1. GaN(101̄0) whose top Ga and N atoms carry one NH₂ and one H respectively, after adsorbing 4.1 HF per nm², 0.99 nm² surface cell: r²SCAN+rVV10 number of cleaved back bonds in the supercell 0